When monoclinic CaReO3 [C2/m, #12] (spin polarisation off) is calculated with DFT-r2SCAN, the E_form is -2.35 eV atom⁻¹.

When orthorhombic ScGaHfO5 [Pnnm, #58] is calculated with DFT-r2SCAN, the E_form is -3.19 eV atom⁻¹.

When 6H-BaTcO3 [P63/mmc] is calculated with DFT-r2SCAN, the E_form is -2.42 eV atom⁻¹.

We ran DFT-r2SCAN on tetragonal TaAu2 [I4/mmm, #139] and found that its E_form is -0.09 eV atom⁻¹.

We ran DFT-r2SCAN on tetragonal MnGe [P4/mmm, #123] and found that its E_form is -0.03 eV atom⁻¹.

We ran r2SCAN+rVV10 on monoclinic GaTiAsO6 [P21/c, #14] and found that its E_form is -2.26 eV atom⁻¹.

When monoclinic Ag2Be2SnS5 [Cc, #9] is calculated with r2SCAN+rVV10, the E_form is -0.62 eV atom⁻¹.

When orthorhombic CoAlB [Pmmm, #47] is calculated with DFT-r2SCAN, the E_form is -0.26 eV atom⁻¹.

We ran DFT-r2SCAN on orthorhombic Mn2PN3 [Cmc21, #36] and found that its E_form is -0.68 eV atom⁻¹.

We ran DFT-r2SCAN on MnRe2O6 [P-31m] and found that its E_form is -1.77 eV atom⁻¹.

When hexagonal Co3C2 [P63/mmc, #194] is calculated with DFT-r2SCAN, the E_form is 0.31 eV atom⁻¹.

We ran r2SCAN+rVV10 on ZnGa2SiS6 [Pna21] and found that its E_form is -0.82 eV atom⁻¹.

When VMoO5 [P4/n] is calculated with DFT-r2SCAN, the E_form is -2.32 eV atom⁻¹.

When Bi2Fe2O5 [P-1] is calculated with r2SCAN+U+rVV10, the E_form is -1.39 eV atom⁻¹.

We ran r2SCAN+U on triclinic BaNiTiO4 [P-1, #2] and found that its E_form is -2.72 eV atom⁻¹.

We ran r2SCANh on triclinic SbI2Cl [P-1, #2] and found that its E_form is -0.59 eV atom⁻¹.

When Zn3InBi3 [P-62m] is calculated with r2SCAN+rVV10, the E_form is 0.20 eV atom⁻¹.

When rhombohedral K4CaAl2H12 [R-3m, #166] is calculated with DFT-r2SCAN, the E_form is -0.34 eV atom⁻¹.

When tetragonal CuSc2Te2F4 [P4mm, #99] is calculated with r2SCAN+rVV10, the E_form is -2.77 eV atom⁻¹.

We ran r2SCAN+rVV10 on triclinic GeV2S5 [P-1, #2] and found that its E_form is -0.81 eV atom⁻¹.

When monoclinic Sn3Se5 [C2/m, #12] is calculated with r2SCAN+rVV10, the E_form is -0.44 eV atom⁻¹.

We ran r2SCAN+rVV10 on trigonal Ag4MnSO3 [P-3m1, #164] and found that its E_form is -0.61 eV atom⁻¹.

We ran r2SCAN+rVV10 on In2SiTe5 [C2221] and found that its E_form is -0.28 eV atom⁻¹.

When rhombohedral CuIn2Ge2N5 [R-3m, #166] is calculated with DFT-r2SCAN, the E_form is 0.07 eV atom⁻¹.